Computed values

Compound, Space group, System, Theory, Result
Rb3Nd2TbO6, C2/m, -, r²SCAN, Tb–O nearest-neighbor distance 2.34 Å; Nd–O nearest-neighbor distance 2.42 Å; Rb–O nearest-neighbor distance 2.92 Å
V5Ru6Ir, Immm, 99Ru Mössbauer effect, r²SCAN, average isomer shift relative to Ru metal 0.03 mm/s
KNaPaTe3, P21/m, -, r²SCAN+rVV10, effective mass of electrons 40.00 mₑ
LiIn3F6, Fm-3m, -, r²SCAN, average volume per atom 14.7 A^3/atom